DFT-r2SCAN predicts that Cu2SrF6 [P-31m] (using the SrNi2F6 cell parameters) has a maximum site-projected spin moment of 0.784 μ_B.
rMS-RPBEl predicts that AlVTi2C2 [P3m1] (using the Ti2NbAlC2 cell parameters) has a DOS within ~0.4 eV of E_F of 0.379 states/eV per atom.
DFT-r2SCAN predicts that InKS [P21/m] (+3% (001) biaxial strain) has a static dielectric constant ε_0 of 13.
DFT-PBEsol predicts that SnGeS4 [I-4] (+3% (100) biaxial strain) has a strain energy of 5.903 meV per atom and a ⟨σ_∥⟩ (tension positive) of 1.176 GPa.